First-principles data

We ran DFT-r2SCAN on FePtNi₆ [P4/mmm, tetragonal] and found that its magnetic moment is 1.0 μB/atom.
We ran DFT-PBEsol on MnRuSn4 [I422] and found that its magnetic moment is 0.5 μB/atom.
When Eu₂PdSi₃ [P6/mmm, hexagonal] is calculated with PBE+U, the magnetic moment is 0.0 μB/atom.
We ran DFT-HSE06 on CrNiSe₂ [P3̄m1, trigonal] (pressurized to 2.5 GPa) and found that its magnetic moment is 0.5 μB/atom.